Simulation summary

r²SCAN predicts that Ca diffusing by the vacancy mechanism in Al3Ru2 (I4/mmm) (replacing aluminum, with an aluminum-site vacancy as its partner) (remark: this method missed its lab check; an upper bound) has an activation energy of diffusion at a fixed vacancy concentration of 1.10 eV.
r²SCAN predicts that K replacing Mo in MoSi2 (I4/mmm) (remark: not checked against measurements; may not be converged with the cell's size) has a K impurity formation energy, referenced to bulk K and bulk Mo of 9.06 eV.
r²SCAN gives heavily oxygen-doped silicon (Fd-3m, 3.12% of sites substituted, 1.5×10²¹ cm⁻³) (periodic impurities in the neutral charge state, lattice vectors from r2SCAN before doping, defect point group C_2v, SOC off) (remark: not checked against measurements; the host is distorted throughout the cell) a theoretical mean energy of the in-gap impurity band above the valence band maximum of 0.80 eV, a theoretical energy of the in-gap impurity band bottom with respect to the valence band edge of 0.57 eV, a theoretical in-gap impurity band maximum above the valence band edge of 1.18 eV, an in-gap impurity band filling of 0.0 %, an O-projected weight of the in-gap impurity band of 2 % and an in-gap IB weight on the NN atoms of O of 46 %.
DD-PBE0 gives O-site vacancy in 5:1 In:Y amorphous oxide (cation atomic ratio) (E_F at the CBM, referenced to ½O2) (remark: a learned potential made the glass; not checked against measurements; some of its traps are shallow in r2SCAN, and may ionise in a larger cell; at some sites another trap is over 1 eV lower) a SD of E_form over sites (charge state 0) of 1.01 eV.
G0W0@ωB97X-D3(BJ)//ωB97X-D3(BJ) gives gaseous Sb(OEt)3 (name: triethoxoantimony) (remark: not checked against measurements) a binding energy of occupied level 2 counted down from the HOMO, degenerate levels counted once of 10.3 eV, a binding energy of occupied level 3 counted down from the HOMO, degenerate levels counted once of 10.6 eV, a binding energy of occupied level 4 counted down from the HOMO, degenerate levels counted once of 10.9 eV, a binding energy of occupied level 5 counted down from the HOMO, degenerate levels counted once of 11.3 eV, a binding energy of occupied level 6 counted down from the HOMO, degenerate levels counted once of 12.4 eV and a binding energy of occupied level 7 counted down from the HOMO, degenerate levels counted once of 13.2 eV.
PBEsol on HSE06 geometries gives Tc on Ga's site in wurtzite GaN (P63mc) (charge +1, spin 1/2, about Cs symmetry) a net unpaired spin on all gallium atoms combined of 0.08 electrons, a net unpaired spin on all nitrogen atoms combined of 0.20 electrons and a net unpaired spin on all technetium atoms combined of 0.71 electrons.
r2SCAN on r2SCAN+rVV10 geometries predicts that a Cl atom (in C6H18BiClSbSi2; bonded to Bi; accepting an H bond from O) of the adsorbed product of the step O-BiCl2* + Sb(SiMe3)3 → O-BiCl(Sb(SiMe3)2)* + SiMe3Cl (earlier: BiCl3 binds at O-H and loses Cl as HCl) on α-cristobalite SiO2(101) surface with 4.9 single silanol groups per nm² (adsorbed at an areal density of 0.61/nm²) (remark: the product may have lower forms; less sure, as electrons probably drifted into a level that the hole pulls down) has a q_Bader(Cl) with the core hole (hole charge included) of 0.05 e and a Bader electrons gained by the adsorbate upon core-hole creation (overestimates the charge transfer) of 0.14.
PBEsol + Landauer transport predicts that Ti substituting for Si at the Σ9 (221)[1-10] symmetric tilt grain boundary in fluorite CoSi2 (2.36 solute atoms per nm²) (remark: the same calculation in r2SCAN missed its lab check on pure metals' clean boundaries; the solute changed the boundary's structure; may not be converged) has a solute-induced increase in specific grain boundary resistance of 0.58 fΩ m², a resistance-area product of 2.48 fΩ m², an average probability of electron reflection of 67.0 % and a conductance per area from the Landauer formula of 0.2703 ×10¹⁵ S/m².